First-principles data

r2SCAN run on ordered BeSn0.5Ge0.5As2 (No. 82) finished: ΔH_f = -0.24 eV atom⁻¹